First-principles data

Formula, Symmetry, Case, Theory, Remark, Result
mercury sulfide (HgS), P6₃mc, "-1.5% equibiaxial strain in (101̄0), other strain components zero", Stillinger-Weber (force field), -, strain energy per atom 5.592 meV per atom; direction-averaged in-plane stress σ_ip (positive for tension) -2.434 GPa
Sc₂TaVO₈, I4̄, under biaxial strain of -1% in the (001) plane, GGA-PBEsol, -, harmonic mean of the directional hole effective masses 2.074 m0; strain energy per atom 2.753 meV per atom; direction-averaged in-plane stress σ_ip (positive for tension) -4.246 GPa
Hf₃Nb₃C₄, P3m1, at a pressure of 8 GPa, SCAN, -, density of states within about 0.2 eV of the Fermi energy 0.538 states/eV per atom
brookite titanium dioxide, -, "+1% equibiaxial strain in (001), other strain components zero", SevenNet-0 (machine-learned potential), -, strain energy per atom 2.875 meV per atom; direction-averaged in-plane stress σ_ip (positive for tension) 4.080 GPa
niobium ditelluride (NbTe₂), -, two-dimensional (2D) nanosheet, MS2, -, work function φ 4.71 eV
MgGeO₂, P4mm, at a pressure of 1.5 GPa, rev-vdW-DF2, -, relative volume variation -7.420 %
chromium diselenide (CrSe₂), P3̄m1, +3% axial strain in the [112̄0] direction, rVV10, -, average lateral strain -0.884 %
WMo₂TaSe₈, P6̄m2, -, PBE+D3(BJ), -, E_form -0.68 eV/atom
AgAl₄, P6̄m2, under biaxial strain of +2% in the (112̄0) plane, EAM (force field), doubtful: it relaxed to a cell whose proportions differ from the given one's by over 8%, atomic volume 17.3 A^3/atom
PbSnSTe, R3m, +2.4% biaxial strain in the (11-20) plane, revPBE, -, atomic volume 32.5 A^3/atom
cadmium iodide (CdI₂), -, "two-dimensional (2D) nanosheet, -1% in-plane biaxial strain", LDA, -, IP 6.32 eV
Hf₂TaC₃, Immm, -, GGA-PBE, -, atomic volume 12.1 A^3/atom